{"compound": "HfSnS4", "space_group": "C2/m, No. 12", "method": "rev-vdW-DF2", "computed energy band gap [eV]": 0.17}
{"compound": "BaLaPd2Sb2", "space_group": "P-3m1", "method": "WC", "computed energy band gap [eV]": 0.00}
{"compound": "In3GaNAs3", "space_group": "Cm, No. 8", "method": "HSE06", "computed energy band gap [eV]": 0.00}
{"compound": "Ti3Ni3GeSi2", "space_group": "P-62m, No. 189", "system": "in the Ti3Pd3GeSi2 lattice", "method": "OFR2", "computed energy band gap [eV]": 0.00}
{"compound": "Ba2CaRuSe6", "space_group": "I4/m", "method": "HSE06", "remark": "doubtful", "computed energy band gap [eV]": 0.86}
{"compound": "Hf2Ta3N4", "space_group": "P-3m1, No. 164", "method": "OFR2", "computed energy band gap [eV]": 0.00}
{"compound": "ZnCdSb2P2", "space_group": "P1", "method": "HSE06", "computed energy band gap [eV]": 0.50}
{"compound": "LaAgCu4", "space_group": "F-43m", "method": "vdW-DF3-opt1", "computed energy band gap [eV]": 0.00}
{"compound": "Au2AgSn", "space_group": "P4/mmm", "method": "HSE06", "computed energy band gap [eV]": 0.00}
{"compound": "Sc2Te", "space_group": "I4/mmm", "system": "-1.5% biaxial strain in the (001) plane", "method": "HISS", "computed energy band gap [eV]": 0.00}
{"compound": "RbCdClBr2", "space_group": "P2_1/m, No. 11", "method": "PBEsol", "computed energy band gap [eV]": 3.00}
{"compound": "Mo2SSeTe2", "space_group": "R3m, No. 160", "system": "under biaxial strain of -1.2% in the (0001) plane", "method": "r2SCAN+rVV10+SOC", "computed energy band gap [eV]": 0.68}